First-principles data

With DFT (PBEsol), we obtain for ThBi (R-3m) (+2% uniaxial strain along [0001]) a cell length a of 3.595 Å, a unit-cell parameter c of 16.07 Å, a ρ_calc of 12.22 g/cm^3, a mean nearest-neighbour (NN) spacing of 3.388 Å, a d_min(Bi–first shell) of 3.388 Å and a distance from Bi to its farthest first-shell neighbor of 3.595 Å. Calculations on intermetallic Ta₁₁Cr (Cmmm) (at 16 GPa) with DFT (r2SCAN) yield a cell length a of 4.521 Å, a lattice constant b of 13.56 Å, a unit-cell parameter c of 6.422 Å, a ρ_calc of 17.22 g/cm^3, a mean nearest-neighbour (NN) spacing of 2.728 Å and a d_min(Cr–first shell) of 2.689 Å.